Calculated properties

1. tetragonal CuZn2FeTe4 (I-42m): r2SCAN+rVV10 volume per atom 27.2 A^3/atom
2. NaYCoWO6 (P21): r2SCAN+U bulk modulus B 145 GPa
3. orthorhombic La3Co2TlSn6 (Cmmm): DFT (r2SCAN) volume per atom 24.9 A^3/atom
4. tetragonal MnRuCuAl2 (I4mm): DFT (r2SCAN) volume per atom 13.5 A^3/atom